PBEsol on r2SCAN geometries run on Nb on Ru's site in amorphous Ru50Ta50, mean over sites (remark: the same calculation in r2SCAN missed its lab check; a learned potential made the glass; only 1 site gave a value; sites were chosen for an easy hop of the host's atom) finished: activation energy of the vacancy hop relative to that of Ru itself (difference in barriers minus vacancy binding) = -0.57 eV
DFT (r2SCAN) run on Bi substituting for Ru in amorphous Ru80P20, mean over sites (remark: this method missed its lab check; a learned potential made the glass; some hops end in hardly any well; some hops differ from the host atom's; only 2 sites gave a value; sites were chosen for an easy hop of the host's atom) finished: activation energy of the vacancy hop relative to that of Ru itself (difference in barriers minus vacancy binding) = -1.27 eV